Calculated properties

compound & space group & system & method & remark & result \\
\hline
ZrB2 (zirconium diboride) & P6/mmm & Zn_Zr center & r²SCAN & - & net Bader charge of zinc 0.84 e; local magnetic moment on Zn 0 μB; defect relaxation volume -2.6 Å^3; nearest Zn–B separation 2.54 Å; nearest Zn–Zr separation 3.13 Å \\
interstitial Zn in amorphous SiOCN containing 11% H & - & charge +2 e, most stable site in each amorphous cell, cell-averaged & r²SCAN & the glass is a bond-switching model & QB(Zn) 1.27 e; net spin moment 0.0 μB \\